Q: What does PBEsol ΔSCF on r2SCAN+rVV10 geometries give for a surface As atom (bonded to Ga, and to 2 O of the adsorbate; 1.4 Å above the adsorbate-free surface's top heavy atom) beside reacted O3 (split into O2 (on As and Ga) and O (on Ga)) on clean GaAs(110) surface (adsorbed at an areal density of 0.74/nm²) (remark: its lab check passed, but had no case like this; other products may be lower; less sure, as electrons probably drifted into a level that the hole pulls down)?
A: The core-level As 3d5/2 binding-energy shift (relative to the substrate's own line) is 1.70 eV.